{"formula": "substitutional Ta at the Al site 4.2 Å below the Al/Ru-terminated RuAl(110) surface", "xc": "RPBE on rescaled rev-vdW-DF2 geometries", "remark": "the same calculation in rev-vdW-DF2 missed its lab check on pure metals", "E_sub (Ta replacing Al, solid Ta and Al as references) [eV]": -0.47}
{"formula": "substitutional Ag at the Ti site 4.6 Å below the Si/Ti-terminated C54-TiSi₂(131) surface", "case": "axis convention a < b < c", "xc": "RPBE on rescaled rev-vdW-DF2 geometries", "remark": "the same calculation in rev-vdW-DF2 missed its lab check on pure metals", "E_sub (Ag replacing Ti, solid Ag and Ti as references) [eV]": 2.98}
{"formula": "one W atom filling a monovacancy 2.3 Å beneath the Ru(101̄1) surface", "xc": "r²SCAN+rVV10 on rescaled rev-vdW-DF2 geometries", "remark": "the same calculation in rev-vdW-DF2 missed its lab check on pure metals", "E_sub (W replacing Ru, solid W and Ru as references) [eV]": -0.49, "E_segr from a like site at 4.4 Å depth to this site (negative if exothermic) [eV]": -0.28}
{"formula": "single Pt-for-Ti substitution 3.1 Å under the mixed Si–Ti termination of TiSi(210)", "case": "axes b < c < a", "xc": "RPBE on rescaled rev-vdW-DF2 geometries", "remark": "the same calculation in rev-vdW-DF2 missed its lab check on pure metals", "E_sub (Pt replacing Ti, solid Pt and Ti as references) [eV]": 1.42, "E_segr from a like site at 5.1 Å depth to this site (negative if exothermic) [eV]": -0.22}
{"formula": "Sb in place of one Ti atom 5.1 Å below the Si/Ti-terminated Ti5Si3(0001) surface", "xc": "r²SCAN+rVV10 on rescaled rev-vdW-DF2 geometries", "remark": "the same calculation in rev-vdW-DF2 missed its lab check on pure metals; the slab may have a lower magnetic state", "ΔE_sub (Sb from SbH₃(g) − 3/2 H₂(g), Ti to Ti(s)) [eV]": 1.41}
{"formula": "substitutional Pd at a top-layer Si site of the Si-terminated TaSi₂(101̄2) surface", "xc": "rev-vdW-DF2", "remark": "this method missed its lab check on pure metals", "E_sub (Pd replacing Si, solid Pd and Si as references) [eV]": 1.00, "E_segr from a like site at 4.2 Å depth to this site (negative if exothermic) [eV]": -0.18}
{"formula": "Pd_Si in CsCl-type RuSi(110) (Ru/Si termination, site depth 2.1 Å)", "xc": "r²SCAN+rVV10 on rescaled rev-vdW-DF2 geometries", "remark": "the same calculation in rev-vdW-DF2 missed its lab check on pure metals", "E_sub (Pd replacing Si, solid Pd and Si as references) [eV]": 2.38, "E_segr from a like site at 4.2 Å depth to this site (negative if exothermic) [eV]": -0.11}
{"formula": "In_W in a-W₄N", "case": "site-averaged", "xc": "r2SCAN meta-GGA", "remark": "not checked against measurements; a learned potential made the glass", "E_sub (vs. bulk In and bulk W) [eV]": 1.30}
{"formula": "Zr_Si defect 4.5 Å beneath the Mo/Si-terminated tetragonal MoSi₂(110) surface", "xc": "rev-vdW-DF2", "remark": "this method missed its lab check on pure metals", "E_sub (Zr replacing Si, solid Zr and Si as references) [eV]": 1.80}
{"formula": "one Sc atom filling a monovacancy 1.8 Å beneath the Rh(100) surface", "xc": "BEEF-vdW on rescaled rev-vdW-DF2 geometries", "remark": "the same calculation in rev-vdW-DF2 missed its lab check on pure metals", "E_sub (Sc replacing Rh, solid Sc and Rh as references) [eV]": -2.36, "E_segr from a like site at 3.7 Å depth to this site (negative if exothermic) [eV]": -0.36}
{"formula": "Ag in place of one Ti atom 4.2 Å below the TiN(100) surface", "xc": "RPBE on rescaled rev-vdW-DF2 geometries", "remark": "the same calculation in rev-vdW-DF2 missed its lab check on pure metals", "E_sub (Ag replacing Ti, solid Ag and Ti as references) [eV]": 6.53}
{"formula": "Pd in place of one Si atom 4.5 Å below the Si-terminated IrSi(011) surface", "case": "axes b < a < c", "xc": "RPBE on rescaled rev-vdW-DF2 geometries", "remark": "the same calculation in rev-vdW-DF2 missed its lab check on pure metals; a whole plane shifted sideways, so it may depend on the slab's size", "E_sub (Pd replacing Si, solid Pd and Si as references) [eV]": 3.00}
{"formula": "K_Zr in a-Ru₅₀Zr₅₀", "case": "site-averaged", "xc": "r2SCAN meta-GGA", "remark": "not checked against measurements; a learned potential made the glass; only 1 site gave a value", "E_sub (vs. bulk K and bulk Zr) [eV]": 4.45}
{"formula": "hafnium incorporated substitutionally at one lattice site 2.0 Å into ferromagnetic nickel from its (111) surface", "xc": "rev-vdW-DF2", "remark": "this method missed its lab check on pure metals", "formation energy of substitutional Hf on the Ni site, referenced to solid Hf and ferromagnetic solid Ni [eV]": -1.54, "E_segr from a like site at 4.0 Å depth to this site (negative if exothermic) [eV]": -0.33}
{"formula": "Zn on one N site 2.4 Å below the N-terminated ε-TaN(101̄1) surface", "xc": "BEEF-vdW on rescaled rev-vdW-DF2 geometries", "remark": "the same calculation in rev-vdW-DF2 missed its lab check on pure metals", "energy to substitute Zn for N, with Zn from Zn(s) and N released as gaseous NH₃ minus 3/2 H₂ [eV]": 6.32, "E_segr from a like site at 4.8 Å depth to this site (negative if exothermic) [eV]": -0.96}
{"formula": "single S-for-Si substitution 1.6 Å under the mixed Ni–Si termination of NiSi(010)", "case": "cell edges b₀ < a₀ < c₀", "xc": "RPBE on rescaled rev-vdW-DF2 geometries", "remark": "the same calculation in rev-vdW-DF2 missed its lab check on pure metals; metastable, as the impurity lies lower away from the site", "E_sub (S from H₂S(g) − H₂(g), Si to Si(s)) [eV]": 1.28, "E_segr from a like site at 5.0 Å depth to this site (negative if exothermic) [eV]": -0.15}
{"formula": "Y_Ta in a-Ta₅₀C₂₅N₂₅", "case": "site-averaged", "xc": "PBEsol on r²SCAN geometries", "remark": "not checked against measurements; a learned potential made the glass", "E_sub (vs. bulk Y and bulk Ta) [eV]": 0.68}
{"formula": "Mg_Ti in a-Ru₅₀Ti₅₀", "case": "site-averaged", "xc": "RPBE on r²SCAN geometries", "remark": "not checked against measurements; a learned potential made the glass; only 1 site gave a value", "E_sub (vs. bulk Mg and bulk Ti) [eV]": 1.11}
{"formula": "Zr in place of one Al atom 2.4 Å below the Al(111) surface", "xc": "r²SCAN+rVV10 on rescaled rev-vdW-DF2 geometries", "remark": "the same calculation in rev-vdW-DF2 missed its lab check on pure metals", "E_sub (Zr replacing Al, solid Zr and Al as references) [eV]": -1.11, "E_segr from a like site at 4.7 Å depth to this site (negative if exothermic) [eV]": 0.23}
{"formula": "Bi_Ni in a-Ni₅₀Zr₅₀", "case": "site-averaged", "xc": "RPBE on r²SCAN geometries", "remark": "not checked against measurements; a learned potential made the glass; only 2 sites gave a value", "E_sub (vs. bulk Bi and bulk Ni) [eV]": 1.11}
{"formula": "single H_Ir defect on a site 4.6 Å under the stepped (211) surface of Ir", "case": "H at the vacancy edge, cost of creating the vacancy included", "xc": "r²SCAN+rVV10 on rescaled rev-vdW-DF2 geometries", "remark": "the same calculation in rev-vdW-DF2 missed its lab check on pure metals", "substitutional formation energy of H on the Ir site relative to ½ H₂(g) and bulk Ir [eV]": 1.94}
{"formula": "Nb_W in a-W₃₉Si₂₃N₃₈", "case": "site-averaged", "xc": "RPBE on r²SCAN geometries", "remark": "not checked against measurements; a learned potential made the glass", "E_sub (vs. bulk Nb and bulk W) [eV]": -1.23}
{"formula": "one Zr atom filling a monovacancy 2.3 Å beneath the Pt(111) surface", "xc": "BEEF-vdW on rescaled rev-vdW-DF2 geometries", "remark": "the same calculation in rev-vdW-DF2 missed its lab check on pure metals", "E_sub (Zr replacing Pt, solid Zr and Pt as references) [eV]": -4.75, "E_segr from a like site at 4.6 Å depth to this site (negative if exothermic) [eV]": -0.43}
{"formula": "substitutional Ag at a top-layer Sc site of the Sc-terminated ScSi(010) surface", "case": "c shortest, b longest axis (c < a < b)", "xc": "r²SCAN+rVV10 on rescaled rev-vdW-DF2 geometries", "remark": "the same calculation in rev-vdW-DF2 missed its lab check on pure metals", "E_sub (Ag replacing Sc, solid Ag and Sc as references) [eV]": 2.13, "E_segr from a like site at 4.8 Å depth to this site (negative if exothermic) [eV]": -0.63}